When the reaction [C6H4FN]H* + Hf(NMe2)4 → [C6H4FN]Hf(NMe2)3* + HNMe2 (Hf(NMe2)4 = tetrakis(dimethylamido)hafnium) at a full inhibitor layer of FC6H4NH2 (bound by FC6H4NH2 + OH* → C6H5NF* + H2O; 3.3 per nm²) on a-HfO$_2$ with a surface OH coverage of 6.7 per nm² (1.19 nm² surface unit cell) is calculated with ωB97M-V//r2SCAN+rVV10 (remark: not checked against measurements; one patch of a glass that a learned potential made; other bonds change too), the E(adsorbed products) − E(separated reactants) is 0.11 eV and the ΔE, separated reactants → separated products is 0.13 eV.